Simulation summary

| Compound | Symmetry | Theory | Result | measured |
|---|---|---|---|---|
| ordered Hg0.5Zn0.5Te | I-42d, no. 122 | r2SCAN+rVV10 | density 6.94 g/cm³; energy above competing phases 3 meV/atom; cohesive energy 2.20 eV/atom | - |
| SrLa7Ti8Sb8O48 | P1, no. 1 | hybrid DFT (HSE06) | density 5.39 g/cm³; energy above competing phases 30 meV/atom | - |
| HfAs2O7 | P212121, no. 19 | DFT (r2SCAN) | density 4.47 g/cm³; energy above competing phases 32 meV/atom; cohesive energy 5.24 eV/atom | - |
| Na3Ga2(PO4)3 | Ia-3d, no. 230 | DFT (r2SCAN) | density 4.05 g/cm³; energy above competing phases 13 meV/atom; cohesive energy 5.02 eV/atom | - |
| ZrMn6Ge6 | P6/mmm, no. 191 | DFT (r2SCAN) | density 7.74 g/cm³; cohesive energy 4.00 eV/atom; states at Fermi level 0.273 per eV per atom | - |
| Al5Ta24Se49 | Pm, no. 6 | r2SCAN+D4 | density 8.23 g/cm³; energy above competing phases 37 meV/atom; states at Fermi level 0.23 per eV per atom | - |
| Y4PbSb3 | I4/mmm, no. 139 | r2SCAN+rVV10 | density 6.47 g/cm³; energy above competing phases 52 meV/atom; cohesive energy 4.79 eV/atom; states at Fermi level 0.33 per eV per atom | - |
| KCa2Mo2O8(OH)·H2O | Cm, no. 8 | DFT (r2SCAN) | density 3.09 g/cm³; energy above competing phases 14 meV/atom; cohesive energy 5.13 eV/atom | - |
| CaMgSnTe3 | P3m1, no. 156 | r2SCAN+rVV10 | density 5.20 g/cm³; energy above competing phases 49 meV/atom; cohesive energy 3.53 eV/atom | - |
| Ca5Mo4O16(AsO4) | I41/a, no. 88 | r2SCAN+U | density 4.22 g/cm³; energy above competing phases 40 meV/atom; states at Fermi level 0.31 per eV per atom | - |
| Zr3Nb2Ga3C | P63/mcm, no. 193 | DFT (r2SCAN) | density 7.40 g/cm³; energy above competing phases -1 meV/atom; cohesive energy 5.81 eV/atom; states at Fermi level 0.65 per eV per atom | - |
| wurtzite BP | - | r2SCAN+rVV10 | density 2.98 g/cm³; cohesive energy 5.41 eV/atom | BP (F-43m): cohesive energy = 5.04 eV per atom (heats of formation); BP (sphalerite, F-43m): density = 2.89 g/cm³ (300 K, pycnometry) |